First-principles data

When a nearest-neighbor Ta(Hf)–Ga(Hf) pair in ordered Hf0.5Zr0.5O2 (Pc) (polar orthorhombic phase, alternating Hf/Zr (001) layers, charge state -1, S = 1/2, approximately C1 symmetry) is calculated with PBEsol on HSE06 geometries, the integrated spin density summed over all Ga sites is 0.00 electrons, the integrated spin density summed over all Hf sites is 0.03 electrons, the integrated spin density summed over all O sites is 0.25 electrons, the integrated spin density summed over all Ta sites is 0.54 electrons and the integrated spin density summed over all Zr sites is 0.17 electrons.

When a nearest-neighbor Mn(Ga)–Mg(Ga) pair in gallium nitride (defect charge -1, total spin 2, approximate point group Cs) is calculated with DD-PBE0 on HSE06 geometries, the integrated spin density summed over all Ga sites is 0.11 electrons, the integrated spin density summed over all Mg sites is 0.00 electrons, the integrated spin density summed over all Mn sites is 3.76 electrons and the integrated spin density summed over all N sites is 0.13 electrons.